Relaxed structures from a DFT study of Ir(Me-amd)(CO)2 adsorbed on Ir(111) precovered with 23.0 B per nm²

They can include metastable forms and reference structures, such as a clean host or a free molecule. Learned potentials proposed many of the starting structures, and made any amorphous part.

A slab (B37Ir150), relaxed in rev-vdW-DF2 with the first 100 atoms held:
187
Lattice="13.643 0 0 -6.8215 11.8152 0 0 0 30" pbc="T T F"
Ir 1.364 0.788 6
Ir 4.093 0.788 6
Ir 6.821 0.788 6
Ir 9.55 0.788 6
Ir 12.279 0.788 6
Ir 0 3.151 6
Ir 2.729 3.151 6
Ir 5.457 3.151 6
Ir 8.186 3.151 6
Ir 10.914 3.151 6
Ir -1.364 5.514 6
Ir 1.364 5.514 6
Ir 4.093 5.514 6
Ir 6.822 5.514 6
Ir 9.55 5.514 6
Ir -2.729 7.877 6
Ir 0 7.877 6
Ir 2.729 7.877 6
Ir 5.457 7.877 6
Ir 8.186 7.877 6
Ir -4.093 10.24 6
Ir -1.364 10.24 6
Ir 1.364 10.24 6
Ir 4.093 10.24 6
Ir 6.822 10.24 6
Ir 0 0 8.228
Ir 2.729 0 8.228
Ir 5.457 0 8.228
Ir 8.186 0 8.228
Ir 10.914 0 8.228
Ir -1.364 2.363 8.228
Ir 1.364 2.363 8.228
Ir 4.093 2.363 8.228
Ir 6.822 2.363 8.228
Ir 9.55 2.363 8.228
Ir -2.729 4.726 8.228
Ir 0 4.726 8.228
Ir 2.729 4.726 8.228
Ir 5.457 4.726 8.228
Ir 8.186 4.726 8.228
Ir -4.093 7.089 8.228
Ir -1.364 7.089 8.228
Ir 1.364 7.089 8.228
Ir 4.093 7.089 8.228
Ir 6.821 7.089 8.228
Ir -5.457 9.452 8.228
Ir -2.729 9.452 8.228
Ir 0 9.452 8.228
Ir 2.729 9.452 8.228
Ir 5.457 9.452 8.228
Ir 0 1.575 10.456
Ir 2.729 1.575 10.456
Ir 5.457 1.575 10.456
Ir 8.186 1.575 10.456
Ir 10.914 1.575 10.456
Ir -1.364 3.938 10.456
Ir 1.364 3.938 10.456
Ir 4.093 3.938 10.456
Ir 6.822 3.938 10.456
Ir 9.55 3.938 10.456
Ir -2.729 6.301 10.456
Ir 0 6.301 10.456
Ir 2.729 6.301 10.456
Ir 5.457 6.301 10.456
Ir 8.186 6.301 10.456
Ir -4.093 8.665 10.456
Ir -1.364 8.665 10.456
Ir 1.364 8.665 10.456
Ir 4.093 8.665 10.456
Ir 6.821 8.665 10.456
Ir -5.457 11.027 10.456
Ir -2.729 11.027 10.456
Ir 0 11.027 10.456
Ir 2.729 11.027 10.456
Ir 5.457 11.027 10.456
Ir 1.364 0.788 12.684
Ir 4.093 0.788 12.684
Ir 6.821 0.788 12.684
Ir 9.55 0.788 12.684
Ir 12.279 0.788 12.684
Ir 0 3.151 12.684
Ir 2.729 3.151 12.684
Ir 5.457 3.151 12.684
Ir 8.186 3.151 12.684
Ir 10.914 3.151 12.684
Ir -1.364 5.514 12.684
Ir 1.364 5.514 12.684
Ir 4.093 5.514 12.684
Ir 6.822 5.514 12.684
Ir 9.55 5.514 12.684
Ir -2.729 7.877 12.684
Ir 0 7.877 12.684
Ir 2.729 7.877 12.684
Ir 5.457 7.877 12.684
Ir 8.186 7.877 12.684
Ir -4.093 10.24 12.684
Ir -1.364 10.24 12.684
Ir 1.364 10.24 12.684
Ir 4.093 10.24 12.684
Ir 6.822 10.24 12.684
Ir 0.011 0.004 14.866
Ir 2.74 0.014 14.897
Ir 10.913 0.004 14.88
Ir 12.265 2.337 14.91
Ir 4.091 2.36 14.886
Ir 6.824 2.357 14.893
Ir 9.549 2.363 14.943
Ir 0.008 4.725 14.874
Ir 2.732 4.712 14.91
Ir 5.46 4.734 14.871
Ir 8.186 4.743 14.926
Ir 10.88 4.711 14.872
Ir -1.36 7.09 14.905
Ir 1.36 7.076 14.897
Ir 4.077 7.104 14.892
Ir 6.84 7.096 14.869
Ir 9.536 7.086 14.875
Ir 2.715 9.435 14.888
Ir 8.181 9.431 14.872
Ir -2.715 9.465 14.928
Ir 5.452 9.459 14.91
Ir -1.356 11.802 14.89
Ir 1.357 11.813 14.907
Ir 1.374 2.368 14.985
Ir -0.015 9.453 14.954
Ir 5.471 1.602 17.04
Ir -1.427 3.911 17.036
Ir -2.692 6.262 17.042
Ir 5.444 6.386 17.028
Ir 1.359 8.614 17.112
Ir -4.095 8.744 17.113
Ir -5.473 11.031 17.058
Ir 2.769 11.014 17.053
Ir 5.475 11.089 17.09
Ir 4.061 3.921 17.236
Ir 6.812 3.975 17.199
Ir -0.024 6.274 17.187
Ir 2.746 6.304 17.206
Ir -0.003 1.579 17.343
Ir 8.198 1.617 17.285
Ir 1.37 3.955 17.346
Ir 8.223 6.352 17.335
Ir 6.808 8.734 17.28
Ir -2.732 11.039 17.298
Ir 2.747 1.572 17.359
Ir 9.528 3.954 17.401
Ir -1.409 8.604 17.407
Ir 4.062 8.703 17.363
Ir 10.959 1.515 17.459
Ir 0.027 10.968 17.479
B 5.372 4.844 18.499
B -3.857 7.162 18.482
B 5.496 0.168 18.617
B 6.773 7.175 18.604
B 1.582 11.794 18.569
B 1.304 0.676 18.652
B -0.167 3.147 18.652
B 0.1 9.26 18.717
B 11.017 3.259 18.751
B 5.37 9.875 18.808
B 6.987 10.231 18.848
B 6.993 2.595 18.863
B 4.034 7.14 18.948
B 3.849 2.605 19.038
B 0.175 4.858 19.01
B -2.169 7.127 18.992
B -2.999 8.638 19.033
B -3.801 10.063 19.004
B 7.944 4.173 19.072
B 7.015 5.521 19.146
B 3.239 11.523 19.111
B 2.919 0.06 19.153
B 9.56 1.303 19.183
B 5.554 1.84 19.238
B 8.805 2.751 19.162
B 2.918 3.916 19.163
B 1.943 5.224 19.172
B 2.31 6.929 19.238
B -1.357 4.181 19.348
B 5.47 6.317 19.301
B -1.052 5.962 19.44
B 0.626 6.463 19.431
B 1.17 8.187 19.357
B 2.897 8.513 19.379
B 3.795 9.943 19.388
B -5.279 10.946 19.357
B 4.216 0.976 19.535
